First-principles data

compound & symmetry & theory & average volume per atom [A^3/atom] \\
\hline
Sr3Ag2Zn4Ga6 & I4/mmm, #139 & DFT (PBEsol) & 20 \\